Calculated properties

MnCoPtGa, (110) film, about 8 Å thick, with Ir for the outermost Co / DFT-PBEsol / density of states within about 0.2 eV of the Fermi level 0.545 states/eV per atom / spin polarisation near the Fermi level 8.66 % / largest spin moment on one atom 3.707 μB
MoFeRhNi [I4̄m2], (100) facet, slab thickness = 9.1 Å / DFT-r2SCAN (remark: doubtful) / work function 4.6 eV
HfNiP [P6̄m2], Al dopant on a Ni site (Al_{Ni}), 1 of 12 replaced / PBEsol+DMFT / largest lasting moment of a d shell in the paramagnet 0.037 μB / largest instantaneous moment of a d shell 0.983 μB
Cu₃Al [P3m1], (112̄0) facet, slab thickness = 4.0 Å / r2SCAN+D4 / surface energy 1.8 J/m²
CaMgLa₂ [P4/mmm] / DFT-PBEsol / formation energy 0.0 eV per atom
Mg3La3PdIn2 [P-62m], (10-10) surface, 19.8 Å film / DFT-HSE06 (remark: doubtful: it includes the strain energy of another functional's geometry) / surface energy 1.0 J/m²
In₂AlPSb₂ [Cm], Si dopant on an Al site (Si_{Al}) (next to 2 P and 2 Sb), 1 of 6 replaced / DFT-HSE06 / theoretical widest gap near the Fermi level 0.271 eV / theoretical gap between filled and empty levels 0.000 eV
Mg₂Pt₄AlGa₃ [Fmm2] / DFT-r2SCAN / volume 17 Å³ per atom
YGaF₆ [Fm3̄m], neutral F vacancy defect (v_{F}), relative to the pure elements, supercell of 32 atoms / DFT-HSE06 (remark: doubtful: it includes the strain energy of another functional's geometry) / formation energy 6.1 eV
Nb2W2S7Te [P3m1], neutral Te-on-S antisite (site 1 of 7), 36-atom cell / rVV10 / density of states within about 0.4 eV of the Fermi level 0.454 states/eV per atom
Sr₂P₂O₇ [C2/m] / vdW-DF-C09 / mean electron effective mass 0.49 electron masses
Pd₄Ag₃AuZn₂ [Amm2] / DFT-PBEsol / longitudinal speed of sound in a polycrystal 4.314 km/s / transverse speed of sound in a polycrystal 2.038 km/s / elastic Debye temperature 276.5 K